Relaxed structures from a DFT study of cleavage through a sheet of Cu on Ti sites in the (100) plane of TiN (Fm-3m); 2.79 Cu per nm² or 1 per 4 primitive cells of the plane, neutral cell, cut between atomic planes 2.12 Å apart, with Ti and N outermost on both sides

They can include metastable forms, forms that only their symmetry keeps from distorting, and reference structures, such as a clean host or a free molecule. Many lattices were held, and may come from another functional. Learned potentials proposed many of the starting structures, and made any amorphous part.

A slab (1 Cu, 24 N and 23 Ti atoms), relaxed in r2SCAN with the first 16 atoms held:
48
Lattice="5.9841 0 0 0 5.9841 0 0 0 23.1" pbc="T T F"
Ti 0.001 0 10.481
Ti 2.993 0 10.481
N 1.497 1.496 10.481
N 4.489 1.496 10.481
Ti 0.001 2.992 10.481
Ti 2.993 2.992 10.481
N 1.497 4.488 10.481
N 4.489 4.488 10.481
N 0.001 0 12.597
N 2.993 0 12.597
Ti 1.497 1.496 12.597
Ti 4.489 1.496 12.597
N 0.001 2.992 12.597
N 2.993 2.992 12.597
Ti 1.497 4.488 12.597
Ti 4.489 4.488 12.597
N 1.497 1.495 6.211
N 4.489 1.496 6.191
N 1.497 4.488 6.191
N 4.489 4.488 6.217
Ti 0.001 0 6.369
Ti 2.992 0 6.369
Ti 0.001 2.991 6.368
Ti 2.992 2.991 6.368
N 0.001 0 8.357
N 2.993 0 8.357
Ti 1.497 1.496 8.394
Ti 4.489 1.495 8.361
N 0.001 2.992 8.357
N 2.993 2.992 8.357
Ti 1.497 4.488 8.361
Ti 4.489 4.486 8.399
N 1.497 1.493 14.734
N 4.489 1.492 14.73
Ti 3.037 3.032 14.722
Ti 5.94 3.032 14.722
N 1.497 4.485 14.73
N 4.489 4.481 14.669
Ti 3.035 5.936 14.714
Ti 5.943 5.936 14.714
Ti 1.497 1.505 16.704
Ti 4.489 1.511 16.702
Ti 1.497 4.506 16.703
N 0.065 0.04 16.838
N 2.928 0.04 16.838
N 0.052 2.918 16.814
N 2.942 2.918 16.814
Cu 4.489 4.704 17.02

A periodic cell of the crystal with a sheet of the guest (CuTi23N24), relaxed in r2SCAN:
{"group": "P4/mmm", "cell": {"a": 5.984, "c": 12.725}, "sites": [["Cu", "1d", 0.5, 0.5, 0.5], ["N", "1a", 0, 0, 0], ["N", "1c", 0.5, 0.5, 0], ["N", "2f", 0, 0.5, 0], ["N", "2g", 0, 0, 0.3344], ["N", "2h", 0.5, 0.5, 0.3279], ["N", "4i", 0, 0.5, 0.3341], ["N", "4k", 0.244, 0.244, 0.5], ["N", "8r", 0.2499, 0.2499, 0.1671], ["Ti", "1b", 0, 0, 0.5], ["Ti", "2e", 0, 0.5, 0.5], ["Ti", "2g", 0, 0, 0.1682], ["Ti", "2h", 0.5, 0.5, 0.1631], ["Ti", "4i", 0, 0.5, 0.1675], ["Ti", "4j", 0.2503, 0.2503, 0], ["Ti", "8r", 0.2513, 0.2513, 0.3351]]}

A periodic cell of the crystal with a sheet of the guest (1 Cu, 24 N and 23 Ti atoms), relaxed in r2SCAN:
48
Lattice="5.9841 0 0 0 5.9841 0 0 0 12.7282" pbc="T T T"
Ti 0.019 3.003 1.046
Ti 3.039 3.003 1.046
N 1.529 1.495 1.059
N 4.521 1.492 1.061
N 1.529 4.486 1.061
N 4.521 4.482 1.136
Ti 0.022 5.969 1.053
Ti 3.036 5.969 1.053
N 0.034 0 3.188
N 3.024 0 3.188
Ti 1.529 1.495 3.174
Ti 4.521 1.493 3.176
N 0.034 2.991 3.188
N 3.024 2.991 3.188
Ti 1.529 4.489 3.176
Ti 4.521 4.488 3.238
N 1.529 1.497 5.312
N 4.521 1.498 5.312
Ti 0.032 2.993 5.315
Ti 3.026 2.993 5.315
N 1.529 4.487 5.312
N 4.521 4.487 5.315
Ti 0.031 5.983 5.315
Ti 3.027 5.983 5.315
N 0.033 0.001 7.439
N 3.025 0.001 7.439
Ti 4.521 1.496 7.448
N 0.034 2.993 7.439
N 3.025 2.993 7.439
Ti 1.529 4.49 7.449
Ti 4.521 4.49 7.386
Ti 1.529 1.497 7.45
N 4.521 4.482 9.483
N 1.529 1.496 9.569
N 4.521 1.494 9.57
Ti 0.025 2.999 9.578
Ti 3.033 2.999 9.578
N 1.529 4.488 9.57
Ti 0.029 5.978 9.568
Ti 3.029 5.978 9.568
Cu 4.521 4.638 11.577
N 0.079 0.037 11.683
N 2.979 0.037 11.683
Ti 1.529 1.501 11.676
Ti 4.521 1.51 11.685
N 0.063 2.954 11.682
N 2.995 2.954 11.682
Ti 1.529 4.484 11.684

A periodic cell of the crystal with a sheet of the guest (1 Cu, 24 N and 23 Ti atoms), relaxed in r2SCAN:
48
Lattice="5.9841 0 0 0 5.9841 0 0 0 12.7304" pbc="T T T"
Ti 2.995 2.968 1.044
Ti 5.98 2.969 1.042
Ti 2.994 5.956 1.046
Ti 5.982 5.954 1.044
N 1.495 1.47 1.05
N 4.488 1.469 1.052
N 1.496 4.462 1.052
N 4.489 4.461 1.146
Ti 1.496 1.47 3.171
Ti 4.488 1.47 3.178
N 0 2.966 3.18
N 2.991 2.966 3.18
Ti 1.496 4.462 3.178
Ti 4.487 4.462 3.235
N 0 5.958 3.18
N 2.991 5.958 3.18
N 1.495 1.47 5.309
N 4.488 1.47 5.309
Ti 2.992 2.966 5.306
Ti 5.983 2.966 5.306
N 1.495 4.462 5.309
N 4.488 4.462 5.306
Ti 2.992 5.957 5.306
Ti 5.983 5.957 5.306
Ti 4.488 1.469 7.439
N 0.001 2.964 7.434
N 2.991 2.964 7.434
Ti 1.496 4.462 7.439
Ti 4.488 4.462 7.384
N 0.001 5.959 7.434
N 2.991 5.959 7.434
Ti 1.496 1.469 7.45
N 4.489 4.461 9.483
N 1.496 1.47 9.563
N 4.488 1.469 9.557
Ti 3.005 2.978 9.576
Ti 5.97 2.979 9.577
N 1.496 4.462 9.557
Ti 3.005 5.944 9.575
Ti 5.971 5.944 9.576
N 0.035 0.007 11.665
N 2.956 0.01 11.665
Ti 1.494 1.471 11.674
Ti 4.488 1.472 11.664
N 0.033 2.932 11.665
N 2.959 2.93 11.665
Ti 1.493 4.462 11.664
Cu 4.463 4.487 11.819
